At the r2SCAN meta-GGA level, In3B2SbAs4 in No. 44 shows an average volume per atom of 23.1 Å^3/atom. At the r2SCAN meta-GGA level, CrPtF6 in No. 2 (ferromagnetic order) shows a magnetic moment per atom of 0.25 μB per atom.